Calculated properties

We ran PBEsol ΔSCF on r²SCAN+rVV10 geometries on a surface Si atom (bonded to H and 3 N; 0.2 Å below the adsorbate-free surface's top heavy atom) beside reacted SiH3(NMe2) (split into C2H8NSi (on N and Si) and H (on Si)) on adsorbate-free β-Si3N4(0001) (at a coverage of 0.67/nm²) (remark: its lab check passed, but had no case like this; the surface is metastable, as it has a lower form; other products may be lower) and found that its EB(Si 2p3/2) (adsorbate-free surface E_vac = 0, calibrated to one experimental line) is 107.11 eV and its Si 2p3/2 CLS relative to the substrate component is 0.38 eV.